DFT results

crystal  system  theory  remark  result
substitutional titanium (Ti_Hf) near the interface in an amorphous HfO2-on-SiO2 stack, both layers amorphous  0.4 Å into the amorphous HfO2 from interface 2, at a site bonded to 7 O  TASK  one site in one model; a metastable level in HSE06; not converged with the cell's size; the same calculation in HSE06 missed its lab check  ε(-1/-2) − E_VBM, a-HfO2 4.22 eV
oxygen vacancy (V_O) close to the interface between amorphous HfO2 and amorphous Al2O3  3.1 Å into the amorphous Al2O3 from interface 2, at a site bonded to 3 Al  HISS  one site in one model; a metastable level in HSE06; the same calculation in HSE06 missed its lab check  ε(+1/0) − E_VBM, a-HfO2 4.19 eV